First-principles data

Crystal	Space group	expt.	Theory	Result
MgAl2Si6	Pm	-	r²SCAN	density 2.23 g/cm³; cohesive energy 4.00 eV/atom; states at Fermi level 0.067 per eV per atom
V2CAs	P6_3/mmc	density = 6.63 g/cm³ (theoretical density from lattice parameters)	r²SCAN	density 6.66 g/cm³; energy above competing phases 12 meV/atom; cohesive energy 5.58 eV/atom; states at Fermi level 0.59 per eV per atom
NaFeNb2O6	P42/nmc	-	r²SCAN	density 5.31 g/cm³; energy above competing phases 101 meV/atom; cohesive energy 6.00 eV/atom; states at Fermi level 0.37 per eV per atom
BaScO3	Pm-3m	-	r²SCAN	density 5.25 g/cm³; energy above competing phases 101 meV/atom; cohesive energy 5.96 eV/atom; states at Fermi level 0.69 per eV per atom
LiHf3N4	Pm-3m	-	r²SCAN	density 11.30 g/cm³; energy above competing phases 43 meV/atom; states at Fermi level 0.11 per eV per atom
ordered Hg0.5Cd0.5Te	R3m	-	r²SCAN	density 6.65 g/cm³; energy above competing phases 4 meV/atom
V2PdAu2N	P-3m1	-	r²SCAN	density 12.56 g/cm³; cohesive energy 4.73 eV/atom; states at Fermi level 0.498 per eV per atom
Na2SbAsSe4	C2	-	r²SCAN+rVV10	density 4.51 g/cm³; energy above competing phases 8 meV/atom; cohesive energy 3.05 eV/atom
RbBaP	P63/mmc	-	r²SCAN+rVV10	density 4.38 g/cm³; energy above competing phases 12 meV/atom; cohesive energy 3.09 eV/atom
perovskite HgMnO3	-	-	r²SCAN	density 9.53 g/cm³; energy above competing phases 135 meV/atom; cohesive energy 3.67 eV/atom
Mg2AgB3	R-3m	-	r²SCAN	density 4.47 g/cm³; energy above competing phases 37 meV/atom; cohesive energy 4.30 eV/atom; states at Fermi level 0.21 per eV per atom
inverse spinel MgIn2O4	P4_122	-	r²SCAN	density 6.03 g/cm³; energy above competing phases 27 meV/atom; cohesive energy 4.70 eV/atom
Nb3F8	P-3m1	-	r²SCAN+rVV10	density 4.80 g/cm³; energy above competing phases 186 meV/atom; cohesive energy 5.38 eV/atom
BaW6Br3Cl11	P31c	-	r²SCAN	density 5.02 g/cm³; energy above competing phases 20 meV/atom; cohesive energy 4.37 eV/atom
CoAg3	P4/nmm	-	r²SCAN	density 10.13 g/cm³; energy above competing phases 25 meV/atom; cohesive energy 3.31 eV/atom; states at Fermi level 0.45 per eV per atom
YCo4Sn2GeSb9	P1	-	r²SCAN+rVV10	density 7.87 g/cm³; cohesive energy 3.76 eV/atom
GeNbSe	P4/nmm	-	r²SCAN	density 6.80 g/cm³; energy above competing phases 122 meV/atom; cohesive energy 4.85 eV/atom; states at Fermi level 0.42 per eV per atom
LiZnInAsP	Pmm2	-	r²SCAN	density 4.71 g/cm³; energy above competing phases 38 meV/atom; cohesive energy 2.85 eV/atom
La4In3	I4/mmm	-	r²SCAN	density 6.60 g/cm³; energy above competing phases 49 meV/atom; cohesive energy 3.82 eV/atom; states at Fermi level 0.56 per eV per atom
Ti4ON4	I4/mmm	-	r²SCAN	density 4.83 g/cm³; energy above competing phases 45 meV/atom; cohesive energy 6.58 eV/atom; states at Fermi level 0.26 per eV per atom
Ba2HfTaO6	Fm-3m	-	r²SCAN	density 8.59 g/cm³; energy above competing phases 37 meV/atom; cohesive energy 6.93 eV/atom; states at Fermi level 0.21 per eV per atom
CaGa2Ge2As2	R-3m	-	r²SCAN+rVV10	density 4.98 g/cm³; cohesive energy 3.78 eV/atom
BaRhGeH	P4/nmm	-	r²SCAN	density 6.26 g/cm³; energy above competing phases 5 meV/atom; cohesive energy 4.17 eV/atom; states at Fermi level 0.20 per eV per atom
CaY2Sn	P4/mmm	-	PBEsol	density 5.03 g/cm³; energy above competing phases 137 meV/atom; states at Fermi level 1.01 per eV per atom
Sc4SnSb3	Pm-3m	-	r²SCAN+rVV10	density 5.47 g/cm³; energy above competing phases 73 meV/atom; cohesive energy 4.55 eV/atom; states at Fermi level 0.28 per eV per atom
FeAl3O6	R3	-	r²SCAN+U	density 4.33 g/cm³; energy above competing phases 29 meV/atom
CsCu3O2	P-3m1	-	r²SCAN+U	density 4.71 g/cm³; energy above competing phases -25 meV/atom
CsWReSiN6	I41/a	-	r²SCAN	density 5.13 g/cm³; energy above competing phases 94 meV/atom; cohesive energy 5.46 eV/atom
Ba2SnSbO6	I4/mmm	-	r²SCAN+rVV10	density 6.97 g/cm³; energy above competing phases 23 meV/atom; cohesive energy 5.20 eV/atom
Y15Bi4Mg5AsSe15	P4/mmm	-	r²SCAN+rVV10	density 5.84 g/cm³; energy above competing phases 130 meV/atom; cohesive energy 4.81 eV/atom; states at Fermi level 0.34 per eV per atom
(SF3)(BF4)	P2_1/m	-	r²SCAN+rVV10	density 2.35 g/cm³; energy above competing phases 19 meV/atom; cohesive energy 4.10 eV/atom
Ba6Ag2Zn	Fmmm	-	r²SCAN+rVV10	density 4.80 g/cm³; energy above competing phases 2 meV/atom; cohesive energy 2.52 eV/atom; states at Fermi level 0.97 per eV per atom